DFT results

Task: estimate the r²SCAN result for Zn₄LaCa₃ [P4/mmm].
Answer: magnitude of C_Q(Zn) 0.678 MHz and highest-frequency Zn NQR line 0.189 MHz

Task: estimate the r²SCAN result for Al₃Co₂Ti [P4/mmm].
Answer: magnitude of C_Q(Co) 10.5 MHz and highest-frequency Co NQR line 2.24 MHz

Task: estimate the r²SCAN result for AlMg₁₁La [C2/m].
Answer: magnitude of C_Q(Al) 2.62 MHz and highest-frequency Al NQR line 0.749 MHz

Q: What does r²SCAN give for AlGa₂Ti [I4/mmm]?
A: The magnitude of C_Q(Ga) is 18.4 MHz, the highest-frequency Ga NQR line is 9.22 MHz, the electric field gradient (EFG) V_zz at aluminum nuclei is 3.53 ×10²¹ V/m², the electric field gradient asymmetry η at the aluminum nucleus is 0.00, the magnitude of C_Q(Al) is 12.5 MHz and the highest-frequency Al NQR line is 3.76 MHz.